Computed values

According to TASK on r²SCAN geometries, c-Ge (Fd-3m) containing 1.4×10²¹ P atoms per cm³ on lattice sites (3.12 at.%) (periodic array of neutral dopants, at the undoped r2SCAN lattice, no spin-orbit coupling, conduction band edge taken at L) (remark: the same calculation in HSE06 missed its lab check; the band edge that is followed isn't the host's outermost in this method) has a calculated bandgap shift of the undoped host with the same number of added electrons and a uniform compensating background of -0.023 eV.
According to rev-vdW-DF2, decomposition of adsorbed CHCHCHCC to adsorbed CHCHCH and adsorbed C2 on Ni/Si-terminated NiSi(111) has a transition-state C–C bond length for the bond being broken of 2.18 Å, a ν_imag of the transition state (magnitude, slab frozen) of 289 cm-1, a net Bader charge of the adsorbate at the transition state of -3.99 e and a ΔE_ZPE‡ for the forward reaction of -0.07 eV.
At the PBEsol level, randomly distributed O_N substitutional defects in Mo2N [I41/amd] (12.0 per 100 lattice sites, or 36% of the N sites) (remark: the perfect host distorts too; even the perfect host changes shape in PBEsol, so it may not keep this structure; a cell changed shape, which a film might not allow) shows a typical spacing from one oxygen atom to the closest other oxygen atom of 2.82 Å, a typical nearest-neighbor distance from O to N of 2.71 Å, a typical nearest-neighbor distance from O to Mo of 2.11 Å, a typical spacing from one nitrogen atom to the closest other nitrogen atom of 2.82 Å, a typical nearest-neighbor distance from N to Mo of 2.06 Å and a typical spacing from one molybdenum atom to the closest other molybdenum atom of 2.72 Å.
According to r²SCAN+rVV10, a C atom (bonded to 2 H, O and C; one of 4 alike) of gaseous tetraethoxotitanium (Ti(OEt)4) (isolated molecule) has an interatomic distance between bonded C and H atoms of 1.10 Å, an interatomic distance between bonded C and O atoms of 1.40 Å and a d(C–C) of 1.52 Å.
According to B2GP-PLYP-D3(BJ)//ωB97X-D3(BJ), the gas-phase dissociative ionization e⁻ + GaMe(NMe3) → GaMe + NMe3⁺ + 2 e⁻ (remark: not checked against measurements) has a 0 K thermochemical threshold energy of 8.22 eV.
According to scalar-relativistic Hartree-Fock, the He–Ag pair (neutral atoms, isolated) (lowest electronic state found, relative to the separate atoms) (remark: not checked against measurements) has a pair interaction energy at an interatomic distance of 1.3 Å of 5.353 eV, a pair interaction energy at an interatomic distance of 1.4 Å of 3.655 eV, a pair interaction energy at an interatomic distance of 1.5 Å of 2.557 eV, a pair interaction energy at an interatomic distance of 1.6 Å of 1.836 eV, a pair interaction energy at an interatomic distance of 1.8 Å of 1.019 eV and a pair interaction energy at an interatomic distance of 2 Å of 0.611 eV.
At the PBEsol on rescaled r²SCAN geometries level, an unsupported 1.1-nm-thick nanosheet with (111) faces, made of Rh [Fm-3m] (5 atomic layers, with 8 F atoms/nm² adsorbed in an ordered layer on the top face) shows a Fermi-level DOS normalized per conductor atom of 1.36 states/(eV atom).
According to r²SCAN+rVV10, a tetragonal BaTiO3(001) film (space group P4mm) between two short-circuited IrO2-terminated SrIrO3(001) electrodes (17 cation planes thick, ending in BaO, cubic perovskite SrIrO3 strained to fit the film, abrupt single-domain model) (remark: the same calculation in HSE06 missed its lab check; a band edge is near the Fermi level in r2SCAN+rVV10, so carriers may spill into the film) has an n-type SBH (polarization away from the interface) of 0.98 eV, an electron barrier Φe at the interface with positive bound polarization charge of 0.19 eV, a φBp at the interface where P points from the electrode into the film of 1.22 eV and a hole barrier Φh at the interface with positive bound polarization charge of 2.01 eV.
At the DD-PBE0 on HSE06 geometries level, a vacant Hf site (Va_Hf) in baddeleyite-type HfO2 (charge -3, spin 1/2, about C1 symmetry, nucleus: Hf with 7 O at 2.05 to 2.25 Å, 4.05 Å from the atom with the most spin) (remark: this charge is never the stable one; the isotropic part lacks core polarization) shows a ¹⁷⁷Hf Fermi contact hyperfine interaction of 11.8 MHz and a dipolar ¹⁷⁷Hf hyperfine coupling constant T (A∥ = a_iso + 2T) of 2.56 MHz.
At the DLPNO-CCSD(T)/CBS//B3LYP-D4 plus ωB97M-V/SMD solvation level, the aqueous cleavage of the Si-H bond of SiH(SiH3)2-H (a cluster model of silicon) by HF (3 further explicit waters, etchant at 1 mol/L, associative path) (remark: this method missed its lab check; the change with temperature is unreliable) shows a base-10 logarithm of the per-bond Eyring rate in s⁻¹ at 80 °C and an etchant concentration of 1 mol L⁻¹ of -3.5.
According to rev-vdW-DF2, CH2C(O)CC(CH)O* → CH2C(O)CC(C)O* + H* on Mo(110) (remark: not checked against measurements) has a reaction energy relative to isolated adsorbed species, without coadsorbate interactions of -0.36 eV.
At the LDA level, wz-AlN with a cation-site Lu concentration of 33.3% ((0001) film at -3% biaxial strain, one quasi-random Al32Lu16N48 cell) (remark: not checked against measurements) shows a longitudinal wave velocity along the c axis at constant electric displacement of 6.86 km/s.
According to harmonic transition-state theory on optB88-vdW//rev-vdW-DF2, the surface reaction Mo(C6H6)2_ads → Mo(C6H6)_ads + C6H6_ads on tetragonal MoSi2(112), Si termination (remark: the same calculation in rev-vdW-DF2 missed its lab check on barriers; the path may rise further; only an estimate, as no saddle converged) has a log10 kf(200 °C) in s⁻¹ of -7.8, a log10 kf(300 °C) in s⁻¹ of -4.2, a log10 kf(400 °C) in s⁻¹ of -1.6, a log10 of the reverse rate coefficient in s⁻¹ per surface site at 300 °C, for unit coverages of the reacting species of -30.1 and a log10 of the reaction probability per gas-surface collision at 300 °C of -11.6.
At the r²SCAN-D4//ωB97X-D3(BJ) level, the gas-phase dissociative ionization e⁻ + InH2Et → InHEt⁺ + H + 2 e⁻ (remark: not checked against measurements) shows a 0 K thermochemical threshold energy of 9.10 eV.
At the LDA level, (Ca, Zr)-codoped w-AlN with Ca on 25% and Zr on 25% of cation sites (stress-free, one quasi-random Al24Ca12Zr12N48 cell, uniform polarization reversal through the layered hexagonal structure) (remark: not checked against measurements) shows a ΔEsw (switching barrier) of 64.8 meV per formula unit, a ΔE(reversed − initial), same dopant site occupancy of -10.2 meV per formula unit and a spontaneous polarization Ps (half the switched charge along c) of 87.7 μC/cm2.
At the r²SCAN on r²SCAN+rVV10 geometries level, a proton sitting on O at the 180° domain wall parallel to (010) in the polar orthorhombic Pca2₁ phase of ZrO2 (with the tetragonal pattern kept and the polar layers in register, charge +1, defect at (0.25, 0.75, 0.25) of the non-polar parent's cell, 3-fold O site, one defect per 54 Å² of wall, wall moving with oxygen staying in its cation tetrahedron) (remark: not checked against measurements) shows an Eb of the pristine domain wall (same wall area) of 0.056 eV.